Crystal; Functional; Remark; Result
Ag (111)/HgCdO2 (11-1) interface; r2SCAN+rVV10; this method failed a lab check: work of separation; work of separation 1.06 J/m2
R-3c AlF3(01-12) on Pnma Ca2Ge(001); r2SCAN+rVV10; -; "work of separation 0.811 J/m2; minimum interfacial distance 2.23 angstrom; interface dipole Δ 2.76 eV"
NiB (110)/AlInN2 (100) [wurtzite (11-20)] interface, coincidence cell 2; r2SCAN+rVV10; this method failed a lab check: work of separation; work of separation 2.44 J/m2
ilmenite-type CaSnO3 (01-12)/SrSnO3 (010) interface; r2SCAN+rVV10; -; "work of separation 2.67 J/m2; minimum interfacial distance 2.04 angstrom; interface dipole Δ -0.703 eV"
Fd-3m NdMg2(100) on Fd-3m Si(100); r2SCAN+rVV10; this method failed a lab check: work of separation; work of separation 2.79 J/m2
MnGa (110)/Li3N (10-10) interface; r2SCAN+rVV10; this method failed a lab check: work of separation; work of separation 1.47 J/m2
R-3 MgTiO3(0001) on P63mc CdSe(0001)A; r2SCAN+rVV10; -; "work of separation 0.907 J/m2; minimum interfacial distance 2.42 angstrom; interface dipole Δ -1.97 eV"
Na (110)/CaGa2As2 (11-20) interface; r2SCAN+rVV10; this method failed a lab check: work of separation; work of separation 0.981 J/m2
Ti2AlC (0001)/TiSi2 (111) [Fddd] interface, coincidence cell 3; r2SCAN+rVV10; -; "work of separation 3.85 J/m2; minimum interfacial distance 2.39 angstrom; work function of Ti2AlC minus that of TiSi2 0.147 eV"
hexagonal C (0001)/HfB2 (10-11) interface; r2SCAN+rVV10; -; "work of separation 0.456 J/m2; minimum interfacial distance 3.13 angstrom; work function of C minus that of HfB2 0.0226 eV"
R-3 CaSnO3(01-12) on P63/mmc MoTe2(0001), fit 2; r2SCAN+rVV10; -; "work of separation 0.416 J/m2; minimum interfacial distance 3.24 angstrom; interface dipole Δ -0.186 eV"
P63/mmc Sc2O2S(0001) on R-3c Al2O3(0001); r2SCAN+rVV10; -; "work of separation 1.40 J/m2; minimum interfacial distance 1.81 angstrom; interface dipole Δ -0.786 eV"
AgAlO2 (10-10)/BaSnO3 (110) interface; r2SCAN+rVV10; -; "work of separation 0.946 J/m2; minimum interfacial distance 1.96 angstrom; interface dipole Δ 0.776 eV"
Nb (110)/In2O3 (110) interface; r2SCAN+rVV10; this method failed a lab check: work of separation; work of separation 3.63 J/m2
Li (100)/YSb (100) interface; r2SCAN+rVV10; -; "work of separation 1.06 J/m2; minimum interfacial distance 2.67 angstrom; work function of Li minus that of YSb -1.02 eV"
I4/mcm Ta5Ge3(110) on P63/mmc Cd(0001); r2SCAN+rVV10; -; "work of separation 2.29 J/m2; minimum interfacial distance 2.85 angstrom; work function of Ta5Ge3 minus that of Cd 0.324 eV"